AMSET without the carriers' screening of phonons (r²SCAN's bands fitted to HSE06's, with spin-orbit coupling) run on tetragonal ZnAl2GeSb4 (space group I-42m, tetragonal), temperature: 600, bands: hse06, carriers: electrons, doping: 19 finished: share of polar phonons in the pure crystal's scattering of electrons at 600 K = 82 %, rate at which polar phonons scatter electrons in the pure crystal at 600 K = 8.8 per ps, Seebeck coefficient with 10¹⁹ electrons per cm³ at 600 K by AMSET = -263 μV/K
AMSET (r²SCAN's bands fitted to HSE06's, with spin-orbit coupling) run on pyrite-type PtP2, temperature: 600, bands: hse06, carriers: electrons, doping: 21 finished: share of polar phonons in the pure crystal's scattering of electrons at 600 K = 80 %, rate at which polar phonons scatter electrons in the pure crystal at 600 K = 16.5 per ps, Seebeck coefficient with 10²¹ electrons per cm³ at 600 K by AMSET = -104 μV/K
AMSET without the carriers' screening of phonons (r²SCAN's bands fitted to HSE06's, with spin-orbit coupling) run on chalcopyrite BeGeAs2 finished: share of polar phonons in the pure crystal's scattering of electrons at 600 K = 94 %, ratio of the best axis's peak power factor with electrons at 600 K by AMSET to the worst axis's at that doping = 1.5, peak power factor with electrons at 600 K by AMSET along the best axis = 39.3 μW/(cm K²), conductivity with 10¹⁹ electrons per cm³ at 600 K by AMSET = 192 S/cm, mobility with 10¹⁹ electrons per cm³ at 600 K by AMSET = 120 cm²/(V s)
AMSET without the carriers' screening of phonons (r²SCAN's bands fitted to HSE06's, with spin-orbit coupling) run on monoclinic As2SeS2 (space group P2_1/c, monoclinic) finished: share of polar phonons in the pure crystal's scattering of electrons at 600 K = 95 %, ratio of the best axis's peak power factor with electrons at 600 K by AMSET to the worst axis's at that doping = 5.2, peak power factor with electrons at 600 K by AMSET along the best axis = 12.9 μW/(cm K²), conductivity with 10¹⁹ electrons per cm³ at 600 K by AMSET = 31 S/cm, mobility with 10¹⁹ electrons per cm³ at 600 K by AMSET = 20 cm²/(V s)
AMSET without the carriers' screening of phonons (r²SCAN's bands fitted to HSE06's, with spin-orbit coupling) run on orthorhombic MgCdSb4 (space group F222, orthorhombic), temperature: 600, bands: hse06, carriers: electrons, doping: 19 finished: share of polar phonons in the pure crystal's scattering of electrons at 600 K = 87 %, rate at which polar phonons scatter electrons in the pure crystal at 600 K = 27.0 per ps, conductivity with 10¹⁹ electrons per cm³ at 600 K by AMSET = 316 S/cm, Seebeck coefficient with 10¹⁹ electrons per cm³ at 600 K by AMSET = -199 μV/K
AMSET without the carriers' screening of phonons (r²SCAN's bands fitted to HSE06's, with spin-orbit coupling) run on orthorhombic NaAlSbAs3 (space group Pnma, orthorhombic), temperature: 600, bands: hse06, carriers: electrons, doping: 19 finished: share of polar phonons in the pure crystal's scattering of electrons at 600 K = 92 %, rate at which polar phonons scatter electrons in the pure crystal at 600 K = 88.8 per ps, conductivity with 10¹⁹ electrons per cm³ at 600 K by AMSET = 81 S/cm, Seebeck coefficient with 10¹⁹ electrons per cm³ at 600 K by AMSET = -292 μV/K
AMSET without the carriers' screening of phonons (r²SCAN's bands fitted to HSE06's, with spin-orbit coupling) run on cubic Y4C3 (space group I-43d, cubic) finished: share of polar phonons in the pure crystal's scattering of electrons at 600 K = 91 %, ratio of the best axis's peak power factor with electrons at 600 K by AMSET to the worst axis's at that doping = 1.0, peak power factor with electrons at 600 K by AMSET along the best axis = 9.1 μW/(cm K²), conductivity with 10¹⁹ electrons per cm³ at 600 K by AMSET = 43 S/cm, mobility with 10¹⁹ electrons per cm³ at 600 K by AMSET = 27 cm²/(V s)
AMSET without the carriers' screening of phonons (r²SCAN's bands fitted to HSE06's, with spin-orbit coupling) run on In6S7 (space group P21/m) finished: share of polar phonons in the pure crystal's scattering of electrons at 600 K = 98 %, ratio of the best axis's peak power factor with electrons at 600 K by AMSET to the worst axis's at that doping = 3.9, peak power factor with electrons at 600 K by AMSET along the best axis = 11.1 μW/(cm K²), conductivity with 10¹⁹ electrons per cm³ at 600 K by AMSET = 20 S/cm, mobility with 10¹⁹ electrons per cm³ at 600 K by AMSET = 13 cm²/(V s)